Computed values

- LiGeSe2 (P-1), Ge vacancy, site 2i at 0.07 0.62 0.95: r²SCAN with HSE06 band edges (remark: further charges may be stable) unpaired electron count at charge +2 0.00, unpaired electron count at charge +1 1, unpaired electron count at charge 0 0.00, unpaired electron count at charge -2 0.00
- AgGaSiS₄ (I4̄), V(Ag) center: r²SCAN with HSE06 band edges (remark: further charges may be stable) unpaired electron count at charge 0 1, unpaired electron count at charge -1 0.00
- trirutile ZnSb₂O₆, V(Zn) center: r²SCAN with HSE06 band edges (remark: further charges may be stable) unpaired electron count at charge +2 0.00, unpaired electron count at charge -1 1, unpaired electron count at charge -2 0.00
- IrV₃O₉ (C2/c), vanadium interstitial: r²SCAN with HSE06 band edges unpaired electron count at charge 0 3
- BiZn₂VO₆ (P1̄), N(O) center, site multiplicity 2, Wyckoff letter i, coordinates 0.44, 0.62, 0.19: r²SCAN with HSE06 band edges unpaired electron count at charge +1 0.00, unpaired electron count at charge 0 1, unpaired electron count at charge -1 0.00
- CdBeS₂ (I4̄2d), In(Cd) center: r²SCAN with HSE06 band edges unpaired electron count at charge +1 0.00, unpaired electron count at charge 0 1, unpaired electron count at charge -1 0.00
- defect chalcopyrite ZnGa₂Se₄ (I4̄), Gaᵢ center: r²SCAN with HSE06 band edges unpaired electron count at charge +3 0.00, unpaired electron count at charge +1 0.00, unpaired electron count at charge 0 1
- BaZr2F10 (C2/c), Ta on Zr's site: r²SCAN with HSE06 band edges unpaired electron count at charge +1 0.00, unpaired electron count at charge 0 1
- Cd₄TeSe₃ (R3m), Te(Cd) center, Wyckoff position 3a (0, 0, 0.49): r²SCAN+rVV10 with HSE06 band edges (remark: further charges may be stable) unpaired electron count at charge +1 1, unpaired electron count at charge 0 0.00
- wolframite-type GaTaO4 (P2/c), V on Ta's site: r²SCAN with HSE06 band edges (remark: further charges may be stable) unpaired electron count at charge -2 2, unpaired electron count at charge -3 3
- ZnSe₂O₅ (Pbcn), F(O) center, Wyckoff position 4c at (0, 0.43, 0.25): r²SCAN with HSE06 band edges unpaired electron count at charge +1 0.00, unpaired electron count at charge 0 1, unpaired electron count at charge -1 0.00
- Al₁₇O₂₁N₃ (P1), F(O) center, Wyckoff position 1a (0.84, 0.58, 0.82): r²SCAN with HSE06 band edges unpaired electron count at charge +1 0.00, unpaired electron count at charge 0 1, unpaired electron count at charge -1 0.00